* SrAg5 (space group P6/mmm), on the lattice of SrMg5: HSE06 hybrid DFT density of states within about 0.2 eV of the Fermi energy 0.418 states/eV per atom
* MgPtPdAu (space group Pmmm): rMS-RPBEl density of states within about 0.2 eV of the Fermi energy 0.595 states/eV per atom, average Fermi velocity 4.816 10⁵ m/s
* CsN2 (space group I4/mmm): HSE06 hybrid DFT density of states within about 0.2 eV of the Fermi energy 0.535 states/eV per atom, average Fermi velocity 4.601 10⁵ m/s
* As5P3 (space group P3m1), +3% uniaxial strain along [11-20], other dimensions held: r2SCAN+D3(BJ) density of states within about 0.2 eV of the Fermi energy 0.120 states/eV per atom, E_strain 8.203 meV atom⁻¹, uniaxial stress (tension positive) 3.616 GPa